Computed values

[optB88-vdW] MgO4Sr3 (space group Pm-3m, cubic): average volume per atom = 16 Å^3/atom
[PBEsol] Pt5Ta (space group P4/mmm, tetragonal): average volume per atom = 15 Å^3/atom
[PBEsol] CdFe6Si (space group R-3m, rhombohedral), nonmagnetic calculation: average volume per atom = 11 Å^3/atom
[HSE06] LiNaS4Sc2 (space group P3m1, trigonal): average volume per atom = 19 Å^3/atom